Calculated properties

At the PET-OMAD-S (machine-learned potential) level, rocksalt TaC [Fm-3m, #225] shows a G_VRH of 156.3 GPa, a Young's modulus E in the Hill approximation of 400.9 GPa, an elastic constant C11 of 663.2 GPa, an elastic constant C12 of 129.3 GPa and an elastic constant C44 of 107.5 GPa. When TaC (Fm-3m) is measured, the shear modulus is 220 GPa (B1, 300 K), the Young's modulus is 560 GPa, the C11 is 550 GPa (B1, single crystal, neutron data), the C12 is 150 GPa (B1, single crystal, neutron data) and the C44 is 190 GPa (B1, single crystal, neutron data).
At the MACE-MPA-0 (machine-learned potential) level, Sn3Sr2BaO9 [P-3m1, #164] shows a G_VRH of 80.03 GPa, a Young's modulus E in the Hill approximation of 200.9 GPa, an elastic constant C11 of 242.6 GPa, an elastic constant C12 of 85.43 GPa, an elastic constant C13 of 83.14 GPa and an elastic constant C33 of 240.9 GPa.
According to PET-OMat-S (machine-learned potential), CuPdSn8 [C222] has a G_VRH of 15.54 GPa, a Young's modulus E in the Hill approximation of 41.93 GPa, an ω_max(Γ) of the simulation cell of 153.9 cm⁻¹, an excess enthalpy over a mechanical mixture of Ccce CuSn4 and Ccce PdSn4 of -3.239 meV per atom, a Voigt-Reuss-Hill Poisson ratio ν_VRH of 0.349 and a longitudinal sound velocity vl (polycrystalline) of 3.000 km/s.
At the MACE-MPA-0 (machine-learned potential) level, In2Al2GaAs5 [C2] shows a G_VRH of 26.58 GPa, a Young's modulus E in the Hill approximation of 69.88 GPa, an ω_max(Γ) of the simulation cell of 328.5 cm⁻¹ and an excess enthalpy over a mechanical mixture of C2 In2Ga3As5 and C2 In2Al3As5 of 0.356 meV per atom.
At the DFT-PBE level, AlY2N3 [Immm, #71] shows a G_VRH of 88.69 GPa and a Young's modulus E in the Hill approximation of 226.1 GPa.
At the MACE-MPA-0 (machine-learned potential) level, Ni7CoFe8 [P2/m, #10] shows a G_VRH of 78.95 GPa and a Young's modulus E in the Hill approximation of 205.4 GPa.
At the PET-MAD-S 1.6 (machine-learned potential) level, SnIn2Ag7Au2 [Amm2, #38] shows a G_VRH of 16.86 GPa, a Young's modulus E in the Hill approximation of 47.14 GPa, an ω_max(Γ) of the simulation cell of 155.7 cm⁻¹, an excess enthalpy over a mechanical mixture of Amm2 Au2Ag7Sn3 and Amm2 Au2Ag7In3 of 4.289 meV per atom, a Voigt-Reuss-Hill Poisson ratio ν_VRH of 0.398 and a longitudinal sound velocity vl (polycrystalline) of 3.033 km/s.
According to DFT-PBEsol, In2GaAlSb2As2 [Pmm2] (remark: doubtful) has a G_VRH of 26.90 GPa, a Young's modulus E in the Hill approximation of 69.14 GPa, a Voigt-Reuss-Hill Poisson ratio ν_VRH of 0.285, an empirically estimated Vickers hardness of 4.062 GPa, a longitudinal sound velocity vl (polycrystalline) of 4.130 km/s and a transverse acoustic velocity vT in polycrystalline form of 2.265 km/s.
According to SevenNet-0 (machine-learned potential), L12 PtPd3 [Pm-3m, #221] has a G_VRH of 46.37 GPa, a Young's modulus E in the Hill approximation of 127.6 GPa, an alloy formation energy referenced to the Fm-3m phases of palladium and platinum of -15.61 meV per atom, a Voigt-Reuss-Hill Poisson ratio ν_VRH of 0.376, a longitudinal sound velocity vl (polycrystalline) of 4.114 km/s and a transverse acoustic velocity vT in polycrystalline form of 1.834 km/s.
At the PET-MAD-S 1.6 (machine-learned potential) level, ordered Rb0.5Na0.5F [P4/mmm, #123] shows a G_VRH of 18.43 GPa, a Young's modulus E in the Hill approximation of 47.18 GPa, an elastic constant C11 of 59.60 GPa, an elastic constant C12 of 32.87 GPa, an elastic constant C13 of 14.35 GPa and an elastic constant C33 of 79.20 GPa.
According to DFT-PBE, zincblende Si0.5Ge0.5 has a G_VRH of 56.01 GPa, a Young's modulus E in the Hill approximation of 134.1 GPa, an elastic constant C11 of 130.3 GPa, an elastic constant C12 of 45.67 GPa and an elastic constant C44 of 67.55 GPa.
At the DFT-r2SCAN level, InGaPAs [Pmm2] shows a G_VRH of 39.88 GPa, a Young's modulus E in the Hill approximation of 100.8 GPa, a Voigt-Reuss-Hill Poisson ratio ν_VRH of 0.263, a longitudinal sound velocity vl (polycrystalline) of 4.985 km/s, a transverse acoustic velocity vT in polycrystalline form of 2.825 km/s and an elastic-constant Debye temperature TD of 323.7 K.
According to MACE-MPA-0 (machine-learned potential), Zr6CN5 [Cmmm, #65] has a G_VRH of 146.9 GPa, a Young's modulus E in the Hill approximation of 367.5 GPa, a Voigt-Reuss-Hill Poisson ratio ν_VRH of 0.251, a longitudinal sound velocity vl (polycrystalline) of 7.912 km/s, a transverse acoustic velocity vT in polycrystalline form of 4.562 km/s and an elastic-constant Debye temperature TD of 652.6 K.
According to MACE-MPA-0 (machine-learned potential), ordered Sc0.5Ga0.5N [P3m1, #156] has a G_VRH of 42.79 GPa, a Young's modulus E in the Hill approximation of 113.0 GPa, an elastic constant C11 of 170.5 GPa, an elastic constant C12 of 71.96 GPa, an elastic constant C13 of 73.00 GPa and an elastic constant C33 of 170.3 GPa.
According to DFT-PBE, Ga3As2Bi [Cm, #8] (remark: doubtful) has a G_VRH of 28.60 GPa, a Young's modulus E in the Hill approximation of 72.14 GPa and a Voigt-Reuss-Hill Poisson ratio ν_VRH of 0.261.
According to PET-OMat-S (machine-learned potential), Sn5SiGe6 [P3m1, #156] has a G_VRH of 29.95 GPa, a Young's modulus E in the Hill approximation of 74.03 GPa, an elastic constant C11 of 92.24 GPa, an elastic constant C12 of 27.81 GPa, an elastic constant C13 of 20.24 GPa and an elastic constant C33 of 99.40 GPa.
According to DFT-PBEsol, chalcopyrite MgSiP2 [I-42d, #122] has a G_VRH of 31.77 GPa, a Young's modulus E in the Hill approximation of 83.55 GPa, an elastic constant C11 of 123.2 GPa, an elastic constant C12 of 54.18 GPa, an elastic constant C13 of 65.13 GPa and an elastic constant C33 of 78.16 GPa.
At the MACE-MPA-0 (machine-learned potential) level, SiAsPO7 [P21] shows a G_VRH of 82.61 GPa, a Young's modulus E in the Hill approximation of 205.8 GPa, an ω_max(Γ) of the simulation cell of 1136 cm⁻¹, an excess enthalpy over a mechanical mixture of P21/c SiP2O7 and P21/c SiAs2O7 of 3.433 meV per atom, a Voigt-Reuss-Hill Poisson ratio ν_VRH of 0.246 and a longitudinal sound velocity vl (polycrystalline) of 7.955 km/s.
At the DFT-r2SCAN level, NbTaAg2O6 [R3, #146] shows a G_VRH of 44.08 GPa, a Young's modulus E in the Hill approximation of 121.3 GPa, an elastic constant C11 of 241.2 GPa, an elastic constant C12 of 131.2 GPa, an elastic constant C13 of 118.6 GPa and an elastic constant C33 of 243.3 GPa.
According to MACE-MPA-0 (machine-learned potential), Ni4Hf4SiGe3 [P-43m, #215] has a G_VRH of 75.29 GPa, a Young's modulus E in the Hill approximation of 194.1 GPa, an ω_max(Γ) of the simulation cell of 310.3 cm⁻¹ and an excess enthalpy over a mechanical mixture of F-43m HfNiSi and F-43m HfNiGe of 1.193 meV per atom.
According to PBE+D3, BaSeS [Cc, #9] has a G_VRH of 12.60 GPa, a Young's modulus E in the Hill approximation of 33.69 GPa, an ω_max(Γ) of the simulation cell of 331.6 cm⁻¹, an excess enthalpy over a mechanical mixture of C2/c BaS2 and C2/c BaSe2 of 20.02 meV per atom, a Voigt-Reuss-Hill Poisson ratio ν_VRH of 0.337 and a longitudinal sound velocity vl (polycrystalline) of 3.413 km/s.
According to PET-OMat-S (machine-learned potential), NiZnGa4 [C2/m] has a G_VRH of 24.16 GPa, a Young's modulus E in the Hill approximation of 65.06 GPa, a Voigt-Reuss-Hill Poisson ratio ν_VRH of 0.347, a longitudinal sound velocity vl (polycrystalline) of 3.968 km/s, a transverse acoustic velocity vT in polycrystalline form of 1.923 km/s and an elastic-constant Debye temperature TD of 249.9 K.
At the DFT (LDA) level, Bi2Sr2O4BrCl [Amm2, #38] shows a G_VRH of 23.35 GPa, a Young's modulus E in the Hill approximation of 60.58 GPa, an ω_max(Γ) of the simulation cell of 561.0 cm⁻¹, an excess enthalpy over a mechanical mixture of Cmcm SrBiO2Br and Cmcm SrBiO2Cl of 2.343 meV per atom, a Voigt-Reuss-Hill Poisson ratio ν_VRH of 0.297 and a longitudinal sound velocity vl (polycrystalline) of 3.514 km/s.
At the PET-MAD-S 1.6 (machine-learned potential) level, Ga4Sb3P [P-43m] shows a G_VRH of 32.20 GPa, a Young's modulus E in the Hill approximation of 80.60 GPa, an excess enthalpy over a mechanical mixture of F-43m GaP and F-43m GaSb of 51.67 meV per atom, a Voigt-Reuss-Hill Poisson ratio ν_VRH of 0.252, an empirically estimated Vickers hardness of 4.862 GPa and a longitudinal sound velocity vl (polycrystalline) of 4.286 km/s.
At the PET-OMat-S (machine-learned potential) level, Al2AgCo [P4/mmm, #123] shows a G_VRH of 50.11 GPa, a Young's modulus E in the Hill approximation of 131.4 GPa, an elastic constant C11 of 188.2 GPa, an elastic constant C12 of 91.87 GPa, an elastic constant C13 of 95.96 GPa and an elastic constant C33 of 124.1 GPa.
At the MACE-MPA-0 (machine-learned potential) level, GaSc4YN6 [P2/m, #10] shows a G_VRH of 112.4 GPa, a Young's modulus E in the Hill approximation of 277.5 GPa and a Voigt-Reuss-Hill Poisson ratio ν_VRH of 0.234.
According to DFT (LDA), HgAuAgSiTe4 [I-4, #82] (remark: doubtful) has a G_VRH of 16.28 GPa, a Young's modulus E in the Hill approximation of 44.64 GPa, a Voigt-Reuss-Hill Poisson ratio ν_VRH of 0.371, a longitudinal sound velocity vl (polycrystalline) of 3.280 km/s, a transverse acoustic velocity vT in polycrystalline form of 1.486 km/s and an elastic-constant Debye temperature TD of 161.6 K.
According to SevenNet-0 (machine-learned potential), NbHf3N4 [C2/m, #12] has a G_VRH of 94.51 GPa, a Young's modulus E in the Hill approximation of 257.1 GPa and a Voigt-Reuss-Hill Poisson ratio ν_VRH of 0.360.
According to EAM (force field), NiMoWTi [F-43m, #216] has a G_VRH of 74.90 GPa, a Young's modulus E in the Hill approximation of 198.6 GPa, an elastic constant C11 of 255.8 GPa, an elastic constant C12 of 156.8 GPa, an elastic constant C44 of 98.83 GPa and a Voigt-Reuss-Hill Poisson ratio ν_VRH of 0.326.
According to EAM (force field), Pd3NiCo4Fe8 [Pmm2, #25] has a G_VRH of 43.73 GPa, a Young's modulus E in the Hill approximation of 119.6 GPa, an ω_max(Γ) of the simulation cell of 270.2 cm⁻¹, a Voigt-Reuss-Hill Poisson ratio ν_VRH of 0.367, a longitudinal sound velocity vl (polycrystalline) of 4.817 km/s and a transverse acoustic velocity vT in polycrystalline form of 2.204 km/s.
According to PBE+D3(BJ), WTaS2Se2 [P-6m2, #187] has a G_VRH of 38.36 GPa, a Young's modulus E in the Hill approximation of 94.59 GPa, an elastic constant C11 of 201.0 GPa, an elastic constant C12 of 48.61 GPa, an elastic constant C13 of 10.93 GPa and an elastic constant C33 of 70.10 GPa.
At the PET-OMat-S (machine-learned potential) level, HgCdSeTe [P3m1, #156] shows a G_VRH of 12.99 GPa, a Young's modulus E in the Hill approximation of 34.91 GPa, an elastic constant C11 of 54.62 GPa, an elastic constant C12 of 30.79 GPa, an elastic constant C13 of 24.71 GPa and an elastic constant C33 of 66.49 GPa.